Computed values

clean Pt(111), reaction HfCp2Me2 → C12H15Hf* + H* (by C-H scission; HfCp2Me2 = bis(cyclopentadienyl)dimethylhafnium), supercell area of 1.07 nm² by r2SCAN+rVV10 (remark: its electronic state is in doubt) => C-H distance at the transition state (a bond that the reaction breaks) 1.45 Å, lower bound on the transition state's imaginary frequency 882 cm-1, zero-point correction to the transition-state energy (relative to the separated reactants) -0.08 eV
clean Cu(111), reaction Hf(OiPr)4 → C12H27HfO4* + H* (by C-H scission; Hf(OiPr)4 = tetraisopropoxohafnium), supercell area of 1.48 nm² by r2SCAN+rVV10 => C-H distance at the transition state (a bond that the reaction breaks) 1.74 Å, lower bound on the transition state's imaginary frequency 471 cm-1
Si(100)-(2×1), with one H on each dimer atom, etch step (*Si)2(*SiH)CF + HF(g) → (*Si)2CHF + *SiHF (HF breaking the C-Si dimer bond; C in place of the reacting Si atom), 1.18 nm² cell by r2SCAN+rVV10 => C-H distance at the transition state (a bond that the reaction forms) 1.70 Å, Si-F distance at the transition state (a bond that the reaction forms) 2.34 Å, H-F distance at the transition state (a bond that the reaction breaks) 1.00 Å, C-Si distance at the transition state (a bond that the reaction breaks) 3.11 Å, lower bound on the transition state's imaginary frequency 263 cm-1
bare Ru(0001), reaction AcOH → C2H3O2* + H* (by C-H scission; AcOH = acetic acid), 1.01 nm² cell by r2SCAN+rVV10 => C-H distance at the transition state (a bond that the reaction breaks) 1.41 Å, lower bound on the transition state's imaginary frequency 768 cm-1
H-covered GaN(0001) surface with (2×2) periodicity and N adatoms, reaction Ga(CH3)3(g) + H* → Ga(CH3)2* + CH4(g) (exchange with a surface group; the molecule's C atom bonds to the surface group's H atom, and the rest of the molecule stays on the surface) at a surface N adatom, surface supercell of 1.05 nm² by r2SCAN+rVV10 => C-H distance at the transition state (a bond that the reaction forms) 1.44 Å, Ga-C distance at the transition state (a bond that the reaction breaks) 2.22 Å, N-H distance at the transition state (a bond that the reaction breaks) 1.35 Å, lower bound on the transition state's imaginary frequency 1405 cm-1
bare TiN(100), reaction IMe → C5H7N2* + H* (by C-H scission, on the surface's metal atoms; IMe = 1,3-dimethylimidazol-2-ylidene), 1.16 nm² cell by r2SCAN+rVV10 => C-H distance at the transition state (a bond that the reaction breaks) 1.63 Å, lower bound on the transition state's imaginary frequency 1018 cm-1, zero-point correction to the transition-state energy (relative to the separated reactants) -0.14 eV
H-covered 2×2 InP(001) surface, reaction Ga(CH3)3(g) + H* → Ga(CH3)2* + CH4(g) (exchange with a surface group; the molecule's C atom bonds to the surface group's H atom, and the rest of the molecule stays on the surface) at a surface P atom, one hydrogen atom per dimer, 1.39 nm² surface cell by r2SCAN+rVV10 => C-H distance at the transition state (a bond that the reaction forms) 1.49 Å, Ga-C distance at the transition state (a bond that the reaction breaks) 2.16 Å, P-H distance at the transition state (a bond that the reaction breaks) 1.66 Å, lower bound on the transition state's imaginary frequency 1010 cm-1
otherwise clean GaAs(110) surface, reaction CH3* + H* → CH4(g) (recombinative desorption) at two bonded surface atoms (Ga-CH3 and As-H), surface supercell of 1.35 nm² by r2SCAN+rVV10 => C-H distance at the transition state (a bond that the reaction forms) 1.59 Å, Ga-C distance at the transition state (a bond that the reaction breaks) 2.13 Å, As-H distance at the transition state (a bond that the reaction breaks) 1.82 Å, lower bound on the transition state's imaginary frequency 1127 cm-1
otherwise H-covered Si(001)-(2×1) with SB steps (nonrebonded), reaction CH3* + H* → CH4(g) (recombinative desorption) at two neighbouring atoms of a step's edge (Ge-CH3 and Ge-H), surface supercell of 4.73 nm² by r2SCAN+rVV10 => C-H distance at the transition state (a bond that the reaction forms) 1.40 Å, Ge-C distance at the transition state (a bond that the reaction breaks) 2.24 Å, Ge-H distance at the transition state (a bond that the reaction breaks) 1.90 Å, lower bound on the transition state's imaginary frequency 1261 cm-1
clean Mo(110), reaction C5H5* → C5H4* + H* (ligand's decomposition on a metal; following CpH → C5H5* + H), surface supercell of 1.12 nm² by r2SCAN+rVV10 => C-H distance at the transition state (a bond that the reaction breaks) 1.61 Å, lower bound on the transition state's imaginary frequency 1115 cm-1
bare Co(0001), reaction SiMe2(NMe2)2 → C6H17N2Si* + H* (by C-H scission; SiMe2(NMe2)2 = bis(dimethylamino)dimethylsilane), 0.84 nm² cell by r2SCAN+rVV10 (remark: crowded by its periodic images) => C-H distance at the transition state (a bond that the reaction breaks) 1.53 Å, lower bound on the transition state's imaginary frequency 851 cm-1, zero-point correction to the transition-state energy (relative to the separated reactants) -0.10 eV
clean W(110), reaction nPrCOOH → C4H7O2* + H* (by C-H scission; nPrCOOH = butanoic acid), supercell area of 1.13 nm² by r2SCAN+rVV10 => C-H distance at the transition state (a bond that the reaction breaks) 1.52 Å, lower bound on the transition state's imaginary frequency 950 cm-1
H-precovered AlN(0001), reaction Al(CH3)3(g) + H* → Al(CH3)2* + CH4(g) (exchange with a surface group; the molecule's C atom bonds to the surface group's H atom, and the rest of the molecule stays on the surface) at a surface Al atom, 0.75 ML H coverage, 1.00 nm² surface cell by r2SCAN+rVV10 (remark: other bonds change too) => C-H distance at the transition state (a bond that the reaction forms) 1.57 Å, Al-C distance at the transition state (a bond that the reaction breaks) 2.15 Å, Al-H distance at the transition state (a bond that the reaction breaks) 2.07 Å, lower bound on the transition state's imaginary frequency 1279 cm-1
Al0.25Ga0.75N(0001) with co-adsorbed H on surrounding sites, reaction CH3* + H* → CH4(g) (recombinative desorption) at two neighbouring top atoms (Ga-CH3 and Ga-H), 0.75 ML H coverage, 1.04 nm² surface cell by r2SCAN+rVV10 (remark: one random arrangement of the alloy) => C-H distance at the transition state (a bond that the reaction forms) 1.35 Å, Ga-C distance at the transition state (a bond that the reaction breaks) 2.18 Å, Ga-H distance at the transition state (a bond that the reaction breaks) 1.96 Å, lower bound on the transition state's imaginary frequency 1050 cm-1
H/GaN(0001) (adsorbed H outside the reacting site, 1 Sc atom in the nearest like top-layer site not bonded to it), reaction CH3* + H* → CH4(g) (recombinative desorption) at two neighbouring top atoms (Ga-CH3 and Ga-H), 0.75 ML H coverage, 1.05 nm² surface cell by r2SCAN+rVV10 (remark: the surface rearranged as it relaxed) => C-H distance at the transition state (a bond that the reaction forms) 1.35 Å, Ga-C distance at the transition state (a bond that the reaction breaks) 2.18 Å, Ga-H distance at the transition state (a bond that the reaction breaks) 1.97 Å, lower bound on the transition state's imaginary frequency 1062 cm-1
H/GaN(0001) (adsorbed H outside the reacting site, 1 Al atom in the nearest like top-layer site not bonded to it), reaction CH3* + H* → CH4(g) (recombinative desorption) at two neighbouring top atoms (Ga-CH3 and Ga-H), 0.75 ML H coverage, 1.05 nm² surface cell by r2SCAN+rVV10 => C-H distance at the transition state (a bond that the reaction forms) 1.35 Å, Ga-C distance at the transition state (a bond that the reaction breaks) 2.19 Å, Ga-H distance at the transition state (a bond that the reaction breaks) 1.96 Å, lower bound on the transition state's imaginary frequency 1058 cm-1